(110)-oriented GaNiTa surface in I4mm, 12.1 Å film
functional: r2SCAN
calculated band gap: 0.00 eV

La2MgCa in P4/mmm
functional: HSE06
calculated band gap: 0.00 eV

PdRh2La2, (100)-oriented film, about 9 Å thick (on the ordered crystal's own axes), with Lu for the outermost La
functional: PBEsol+U
calculated band gap: 0.00 eV

CdGeBr4 in C2/m
functional: HSE12s
calculated band gap: 3.36 eV